Simulation summary

According to r2SCAN ΔSCF on r2SCAN+rVV10 geometries, a surface Ru atom (bonded to H and 9 Ru, and to C of the adsorbate; 1.2 Å below the adsorbate-free surface's top heavy atom) beside reacted AlHMe2 (split into CH4Al (on O and Ru) and CH3 (on Ru)) on (2×2)-O/Ru(0001) (0.25 ML, hcp hollow) (coverage 0.99 per nm²) (remark: its lab check passed, but had no case like this; other products may be lower) has a Ru 3d5/2 core-level binding energy relative to EF (calibrated against one experimental peak) of 279.63 eV, a Ru 3d5/2 CLS relative to the substrate component of -0.36 eV, a Ru 3d5/2 initial-state shift vs. the substrate line of -0.32 eV and a final-state contribution to the Ru 3d5/2 core-level shift relative to the substrate peak of -0.04 eV. According to r2SCAN+rVV10, the reaction O-H* + SiMe3(NEt2) → O-SiMe3* + HNEt2 (first ligand exchange) on monoclinic HfO2(-111) with hydroxyl coverages of 2.3 OH/nm² (terminal) and 2.3 OH/nm² (bridging) (1.31 nm² cell) has a Bader charge on the reacting O atom in the transition state of -1.37 e, a Bader charge on the reacting H atom in the transition state of 0.46 e, a Bader charge on the reacting Si atom in the transition state of 2.98 e and a Bader charge on the reacting N atom in the transition state of -1.27 e. At the B3LYP-D4/C-PCM level, the aqueous cleavage of the Si-H bond of Si(OSiH3)3-H (a cluster model of silicon's native oxide) by water (helped by F⁻) (3 further explicit waters, etchant at 1 mol/L, associative path) (remark: this method missed its lab check) shows an increase in Gibbs energy at 25 °C across the pair of points setting the barrier in ωB97M-V of 108.6 kJ mol⁻¹. At the CCSD(T)//ωB97X-D3(BJ) level, gaseous WF(NH2) (name: amidofluorotungsten) (remark: not checked against measurements; a ground state's spin is unsure) shows a vertical ionisation energy (VIE) of 7.57 eV, an adiabatic IP of 7.47 eV, a vertical electron affinity (VEA) of 0.31 eV and an adiabatic EA of 0.95 eV. According to transition-state theory on ωB97M-V//r2SCAN+rVV10, the reaction O-H* + HfCpCl3 → O-HfCl3* + CpH (HfCpCl3 = trichloro(cyclopentadienyl)hafnium) at a full inhibitor layer of bis(dimethylamino)dimethylsilane (bound by SiMe2(NMe2)2 + H* → SiC4H12N* + C2H7N; 2.1 per nm²), less one molecule per cell, on a-SiO2 slab with 4.1 surface OH per nm² (1.45 nm² cell, gas at 10 Pa) (remark: not checked against measurements; one patch of a glass that a learned potential made; the reference layer relaxed to a lower form; the slab has a lower form; with estimated vibrations) has a log10 of the forward rate constant from the adsorbed state (s⁻¹) at 250 °C of -3.9. At the ωB97M-V//ωB97X-D3(BJ) level, the gas-phase dissociative ionization e⁻ + WEtCl5 → WCl5 + C2H5⁺ + 2 e⁻ (remark: not checked against measurements) shows a thermochemical threshold Eth(0 K) of 8.78 eV. According to DD-PBE0 on HSE06 geometries, an aluminum-for-lanthanum substitution (AlLa) in hexagonal La2O3 (space group #164) (charge -1, spin 1/2, about Cs symmetry, nucleus: La with 7 O at 2.35 to 2.70 Å, 6.81 Å from the atom with the most spin) (remark: hardly checked against measurements for such a metal; the cell is far too small for this state; the orbital term is left out, and may be large; the isotropic part lacks core polarization) has an A_iso(¹³⁹La) of 13.7 MHz and a b(¹³⁹La) (A∥ = a_iso + 2b) of -0.26 MHz. At the RPBE//rev-vdW-DF2 level, Rh(chd) adsorbed on Rh(211) (chd: 1,3-cyclohexadiene) (remark: the same calculation in rev-vdW-DF2 missed its lab check) shows a formation energy referenced to solid Rh and gas-phase CH4 and H2 of 6.22 eV. According to HSE06, N on Si's site in beta-Si3N4 (space group P63/m) (charge -2, spin 1/2, about C1 symmetry, nucleus: N with 1 N at 1.43 Å and 2 Si at 1.73 to 1.78 Å, 1.43 Å from the atom with the most spin) has a p-projected spin magnetization within the atom's PAW sphere of 0.028 electrons. At the HSE06 on r2SCAN geometries level, the extrinsic stacking fault on (0001) in hexagonal BeO (space group #186) (repeated every 50 Å) shows a calculated band-gap shrinkage of 0.447 eV, a VBM shift relative to the perfect crystal of 0.058 eV, a conduction band offset relative to the perfect crystal (positive upward) of -0.389 eV and a calculated bandgap of the fault-free crystal of 9.564 eV. At the optB88-vdW//PBE0-D3(BJ) level, the gas-phase reaction Al(CH3CH(CH3)O)(N(CH3)2)2 → AlH(CH3CH(CH3)O)(N(CH3)2) + CH3NCH2 (remark: the same calculation in ωB97M-V missed its lab check on main-group barriers) shows an enthalpy of activation at 298 K for a single step of 154.9 kJ mol⁻¹. At the PBEsol (partly with r2SCAN force constants) + T-matrix and Boltzmann transport level, a gadolinium-for-aluminum substitution (GdAl) in alpha-Al2O3 (space group #167) (neutral, 1e20 defects/cm³) (remark: the same calculation in r2SCAN missed its lab check) shows a ⟨τph-def⁻¹⟩ at 2 THz of 7.1 ns⁻¹, a ⟨τph-def⁻¹⟩ at 3 THz of 280 ns⁻¹, a ⟨τph-def⁻¹⟩ at 4 THz of 330 ns⁻¹, a ⟨τph-def⁻¹⟩ at 6 THz of 130 ns⁻¹, a ⟨τph-def⁻¹⟩ at 8 THz of 150 ns⁻¹ and a ⟨τph-def⁻¹⟩ at 12 THz of 170 ns⁻¹. According to G₀W₀@r2SCAN + r2SCAN+rVV10 relaxation energies, Sn on S's site in 3R-MoS2 (space group R3m) (on the 3a site with 3 Mo neighbours at a mean 2.40 Å) (remark: not converged with the cell's size; not checked against measurements) has a (-/2-) defect level above the top of the valence band of 0.98 eV. At the r2SCAN-D4//ωB97X-D3(BJ) level, the gas-phase dissociation TaCl3(OMe) → TaCl2(OMe) + Cl (remark: not checked against measurements) shows a dissociation energy at 0 K of 4.41 eV. At the r2SCAN level, 3C-SiC:Ga (F-43m, [Ga] = 3.0×10²¹ cm⁻³, 6.25% of C sites) (periodic array of neutral dopants, at the undoped r2SCAN lattice, no spin-orbit coupling) (remark: not checked against measurements; its carriers are neither clearly free nor bound; the valence band edge is ill-defined) shows a calculated mean energy of the second-lowest impurity band in the gap (above the valence band edge) of 1.00 eV, a calculated bottom of the second-lowest impurity band in the gap (above the valence band edge) of 0.62 eV, a calculated top of the second-lowest impurity band in the gap (above the valence band edge) of 1.37 eV, a filling of the second-lowest impurity band in the gap of 76 %, a share on Ga of the second-lowest impurity band in the gap of 30 % and a share on Ga's neighbors of the second-lowest impurity band in the gap of 24 %. At the HSE06 level, interstitial H in amorphous Ga-Zn oxide (Ga:Zn = 1:1) (mean over sites) (remark: a learned potential made the glass; not checked against measurements) shows a lowest barrier for a single proton hop to another O in the +1 charge state of 0.74 eV. At the PBEsol level, S substituting for Al at the Σ9 (221)[1-10] symmetric tilt grain boundary in CsCl-type RuAl (one solute atom per 0.80 nm²) (remark: not checked against measurements) shows a segregation energy at the most stable site, relative to a substitutional site in bulk RuAl (negative = favorable segregation) of -0.81 eV. At the PBEsol on rescaled r2SCAN geometries level, diffusion of interstitial nitrogen in cubic PtAl2 (space group #225) (remark: not checked against measurements; a lower, broken-up form of the interstitial isn't counted) shows an Em (3D diffusion, without ZPE) of 0.47 eV and a 3D diffusion barrier with r2SCAN zero-point correction of 0.45 eV. According to optB88-vdW//rev-vdW-DF2, an adlayer of SiCl on Mo(110) (1.12 nm² cell) (remark: the surface itself rearranges; at best metastable in rev-vdW-DF2; a forced packing, past saturation) has an adlayer energy of formation normalized per adsorbate, 14.3 adsorbates per nm², reference gases SiH4, HCl and H2 of -0.67 eV. According to r2SCAN with semicore states, an In atom (bonded to 6 O at 2.08 to 2.62 Å) in amorphous InGaZnO4 (cooled at 270 K/ps) (defect-free, quenched sample 2) (remark: such values missed their lab check, which had only other elements; a learned potential made the glass) has a ¹¹⁵In NQCC (C_Q) of -298 MHz. At the TASK level, an O vacancy near the interface of m-HfO2(001) on a-SiO2 (6.2 Å into the amorphous SiO2 from interface 1, at a site bonded to 2 Si) (remark: one site in one model; includes a wider rearrangement of the stack; not converged with the cell's size; the same calculation in HSE06 missed its lab check) shows a spacing of the (q/q−1) and (q+1/q) charge transition levels, U_eff = ε(q/q−1) − ε(q+1/q), at q = +1 of -5.70 eV. According to r2SCAN+rVV10, Mg-doped layered hexagonal ZnO (33.3% of cation sites, layers held flat) (clamped to the wurtzite phase's (0001) plane at -1% biaxial strain, one quasi-random Zn32Mg16O48 cell) has an average Bader charge per Zn atom of 1.29 e, an average Bader charge per Mg atom of 1.74 e and an average Bader charge per O atom of -1.44 e. At the r2SCAN level, He trapped at a vacancy of Si in orthorhombic TiSi2 (space group #70) (He next to 1 Ti) (remark: not checked against measurements) shows an Eb of interstitial He to the vacancy (no ZPE, Eb > 0 for attraction) of 2.65 eV and a vacancy trapping energy of interstitial helium with zero-point correction (positive when trapping is favorable) of 2.67 eV. At the PBEsol on rescaled r2SCAN geometries level, a free-standing 0.69 nm thick (100) film of cubic ZrN (space group #225) (3 atomic layers, 300 K, current along [001]) (remark: not checked against measurements) shows a Sharvin conductance per unit width with EF shifted by -0.2 eV of 7.40 G₀/nm, a Sharvin conductance per unit width with EF shifted by -0.1 eV of 7.91 G₀/nm, a Sharvin conductance per unit width with EF shifted by +0.1 eV of 8.19 G₀/nm and a Sharvin conductance per unit width with EF shifted by +0.2 eV of 8.10 G₀/nm.